DFT results

Sn3S2Se4 in P-3m1, No. 164 (+3% biaxial strain in the (0001) plane) was studied in DFT-LDA (remark: doubtful: it relaxed to a cell whose proportions differ from the given one's by over 8%; without LO-TO splitting), where its top zone-centre optical mode equals 291 1/cm.
Within HISS+SOC, NaBiOTe in P4/nmm is found to have a calculated direct band gap of 0.971 eV and a hole conductivity effective mass (directional harmonic mean) of 0.482 m_e.